Simulation summary

| formula | symmetry | theory | remark | ΔEf [eV per atom] |
|---|---|---|---|---|
| Hf3RhCo2Al3 | P-62m | DFT-r2SCAN | - | -0.63 |
| BiRbS2 | R-3m | WC | doubtful: it includes the strain energy of another functional's geometry | -0.82 |
| CdGaFe6 | P4/mmm | DFT-HSE06 | doubtful: it relaxed to a cell whose proportions differ from the given one's by over 8% | 0.04 |
| ordered In0.25Al0.75As0.75Sb0.25 | Amm2 | DFT-r2SCAN | - | -0.46 |
| PtSn2TaTe8 | P3m1 | vdW-DF2 | doubtful: it includes the strain energy of another functional's geometry | -0.03 |
| AlYZn2 | Fm-3m | DFT-r2SCAN | - | -0.33 |
| NiCoPt2Ge2 | P-4m2 | MACE-MPA-0 (machine-learned potential) | - | -0.31 |
| Al5NiPtBa | Imm2 | PET-OMat-S (machine-learned potential) | - | -0.60 |
| SrBi2S4 | R-3m | DFT (LDA) | doubtful: it includes the strain energy of another functional's geometry | -1.01 |
| Au2Rh2Ba4CN | I4/mmm | OFR2 | doubtful: it includes the strain energy of another functional's geometry | -0.54 |
| Ag7Ge | Fm-3m | DFT-r2SCAN | - | 0.07 |
| OsAs6O12 | R-3 | MACE-MPA-0 (machine-learned potential) | doubtful: it includes the strain energy of another functional's geometry | -1.24 |